First-principles data

a free-standing (101) film of 5 cation layers cut from polar orthorhombic (Pmn21) HfO2, indexed on a 3.4 × 5.1 × 3.8 Å cell, bare, faces named by its polarization as cut | HSE06 on r2SCAN+rVV10 geometries (remark: not checked against measurements; the film left that phase as it relaxed, and what it became depends on the search; the k-mesh can miss a band edge) | ionization potential (IP) on the positive-polarization side 8.19 eV | IE of the P⁻ face 8.23 eV | EA of the positively polarized surface 2.88 eV | electron affinity (negative polarization face) 2.92 eV | calculated VBM–CBM gap (counting any surface states) 5.31 eV
freestanding (112)-oriented tetragonal ZrO2 (P42/nmc) thin film with a thickness of 8 cation layers, indexed on a 3.6 × 3.6 × 5.2 Å cell, with 1 × (O replaced by 2 F) on each face per 37 Å² cell | one-shot HSE06 on r2SCAN+rVV10 orbitals and geometries (remark: this method missed its lab check; it may have no barrier to the lower form; only metastable; the k-mesh can miss a band edge) | mean bulk-based ionization potential (IP) of the top and bottom surfaces 9.52 eV